At the r2SCAN+rVV10 level, the calcium oxide CaO shows a theoretical density of 3.379 g cm⁻³, a mean nearest-neighbor separation of 2.397 Å, an a of 4.795 Å and an avg. NN distance at the Ca site (4 neighbors) of 2.397 Å. As measured, CaO (Fm-3m) has a density of 3.32 g/cm³ (293 K, approximate) and a = 4.8 Å (sodium chloride structure, 298 K).

At the r2SCAN+D3(BJ) level, Nb3PtS8 [P-3m1] shows a theoretical density of 5.231 g cm⁻³, a mean nearest-neighbor separation of 2.451 Å, an a of 3.415 Å, a c-axis length of 22.96 Å and an avg. NN distance at the Nb site (6 neighbors) of 2.480 Å.

According to r²SCAN, the molybdenum silver oxide Mo4Ag3O12 [Im-3] has a theoretical density of 6.549 g cm⁻³, a mean nearest-neighbor separation of 2.024 Å, an a of 7.698 Å and an avg. NN distance at the Ag site (4 neighbors) of 2.468 Å.

At the r²SCAN level, TaZnAl2 intermetallic [P4/mmm] shows a theoretical density of 8.182 g cm⁻³, a mean nearest-neighbor separation of 2.770 Å, an a of 3.972 Å, a c-axis length of 3.862 Å and a smallest separation between any zinc atom and another atom of 2.770 Å.

According to rev-vdW-DF2, TaWS3Se [R3m] has a theoretical density of 7.809 g cm⁻³, a mean nearest-neighbor separation of 2.467 Å, an a of 3.277 Å, a c-axis length of 37.03 Å and an avg. NN distance at the Ta site (6 neighbors) of 2.518 Å.

At the r²SCAN level, W5Cu intermetallic [C2/m] shows a theoretical density of 17.53 g cm⁻³, a mean nearest-neighbor separation of 2.643 Å, an a of 9.133 Å, a lattice parameter b of 2.643 Å, a c-axis length of 8.715 Å and a cell angle beta (conventional cell) of 117.7 °.

At the PBEsol level, Fe6PtPd [Cm] shows a theoretical density of 10.68 g cm⁻³, a mean nearest-neighbor separation of 2.589 Å, an a of 10.39 Å, a lattice parameter b of 7.336 Å, a c-axis length of 8.211 Å and a cell angle beta (conventional cell) of 108.4 °.

According to r²SCAN, Hf4TeS [P-6m2] (P-6m2 order with 50% unlike pairs) has a theoretical density of 11.23 g cm⁻³, a mean nearest-neighbor separation of 2.767 Å, an a of 6.958 Å and a c-axis length of 12.32 Å.

At the r²SCAN level, the rubidium iron oxide Rb6Fe2O5 [Cm] shows a theoretical density of 4.008 g cm⁻³, a mean nearest-neighbor separation of 2.302 Å, an a of 7.195 Å, a lattice parameter b of 11.74 Å, a c-axis length of 6.944 Å and a cell angle beta (conventional cell) of 95.64 °.

According to HSE06, GaAlS2Te [Imm2] has a theoretical density of 3.691 g cm⁻³ and a mean nearest-neighbor separation of 2.344 Å.

At the r²SCAN level, the hafnium zinc silicide Hf2Zn3Si [Fmmm] shows a theoretical density of 10.01 g cm⁻³, a mean nearest-neighbor separation of 2.568 Å, an a of 6.376 Å, a lattice parameter b of 8.362 Å, a c-axis length of 14.47 Å and an avg. NN distance at the Hf site (14 neighbors) of 2.934 Å.

According to PBEsol, Hf3MnCo2 intermetallic [P-3m1] has a theoretical density of 12.91 g cm⁻³, a mean nearest-neighbor separation of 2.687 Å, an a of 4.413 Å, a c-axis length of 10.80 Å and an avg. NN distance at the Mn site (8 neighbors) of 2.697 Å.

According to r²SCAN, NaIF6 [R-3m] has a theoretical density of 3.252 g cm⁻³, a mean nearest-neighbor separation of 2.123 Å, an a of 5.474 Å, a c-axis length of 15.58 Å and an avg. NN distance at the Na site (12 neighbors) of 3.075 Å.

At the r2SCAN+D3(BJ) level, P2SeS2O2 [C2/c] shows a theoretical density of 2.793 g cm⁻³, a mean nearest-neighbor separation of 1.771 Å, an a of 15.56 Å, a lattice parameter b of 4.862 Å, a c-axis length of 7.856 Å and a cell angle beta (conventional cell) of 108.4 °.

According to r²SCAN, AlZnCo2Rh2Ti2 [Pmmm] has a theoretical density of 8.169 g cm⁻³ and a mean nearest-neighbor separation of 2.557 Å.

At the HSE06 level, ordered Mg0.4Hg0.6S0.2Se0.8 [R3m] shows a theoretical density of 6.024 g cm⁻³, a mean nearest-neighbor separation of 2.594 Å, an a of 4.274 Å, a c-axis length of 52.18 Å and an avg. NN distance at the Hg site (4 neighbors) of 2.634 Å.